Simulation summary

Within r2SCAN+U, Li3Mn(CO3)2(O2) (P-1) is found to have a largest atomic moment of 3.41 μB, a magnetisation of 0.00 T and a lead of parallel spins over the best other order of -1 meV per magnetic atom. Within r2SCAN meta-GGA, MnOs2O6 (C2/m) is found to have a largest atomic moment of 2.87 μB, a magnetisation of 0.00 T and a size of the spin polarisation at Fermi level of 0.00 %.